Simulation summary

crystal  space group  case  theory  remark  electronic density of states near the Fermi level (within about 0.4 eV) [states/eV per atom]  near-E_F spin polarization [%]  cell spin magnetic moment [μ_B]  largest atomic spin magnetic moment [μ_B]
GaCoFe2C  P2/m, #10  carbon-site nitrogen, substitution level 1/6  hybrid DFT (HSE06)  doubtful: the cell isn't fully relaxed  0.264  -11.80  42.62  2.839